Computed values

HfZrO4 in Pc, C on O's site next to Si on Hf's site, polar orthorhombic phase, Hf and Zr in alternate (001) planes, charge -1, spin 1/2, on the O site with 2 Hf and 2 Zr at a mean 2.19 Å, about C1 symmetry, nucleus: O with 2 Hf at 2.07 to 2.12 Å and 1 Zr at 2.14 Å, 4.39 Å from the atom with the most spin by r2SCAN on HSE06 geometries (remark: this charge is never the stable one) -> ¹⁷O quadrupole coupling constant 1.59 MHz, spin density integrated over the atom's Voronoi cell 0.015 electrons